formula; symmetry; theory; result
monoclinic La3Ni2In4; C2/m, #12; r2SCAN meta-GGA; "electrons per atom (filled shells, La 5d) 2.1; band centre from the Fermi level (filled shells, La 5d) -1.99 eV; electrons per atom (filled shells, La 4f) 0.2; band centre from the Fermi level (filled shells, La 4f) -1.08 eV; electrons per atom (filled shells, Ni 3d) 8.9; band centre from the Fermi level (filled shells, Ni 3d) -1.37 eV"
monoclinic ordered In0.5Al0.5S; C2/c, #15; r2SCAN+rVV10; "gap slope with pressure -174 meV/GPa; calculated gap slope with log volume 4.14 eV; calculated least direct gap slope with log volume 3.68 eV; hydrostatic bulk modulus 23.8 GPa"
rhombohedral FeTi2(PO4)3; R-3c, #167; HSE06 hybrid DFT; "sizes of the largest moments within atomic spheres (Fe) 3.59 μB; sizes of the largest moments within atomic spheres (Ti) 0.36 μB"
cubic Y6Zn23P; Fm-3m, #225; r2SCAN meta-GGA; "wavelength (dip in reflectance) 480 nm; reflectance (dip in reflectance) 53 %"
tetragonal Ca5Zn4In; P4/mmm, #123; r2SCAN meta-GGA; "permittivity at 633 nm (ε1) -2.9; permittivity at 633 nm (ε2) 10"
Dion–Jacobson RbSr2Ta3O10; -; r2SCAN meta-GGA; volume 14.7 Å³ per atom
orthorhombic V3PtB4; Pmmm, #47; r2SCAN meta-GGA; bulk modulus 274 GPa
MnScSn2Te5; Cmc21; r2SCAN+rVV10; volume 31.2 Å³ per atom